compound & space group & functional & density of states N(E) averaged over approximately EF ± 0.4 eV [states/eV per atom] \\
\hline
RuPt4NiSi4 & #6 & HISS+SOC & 0.291 \\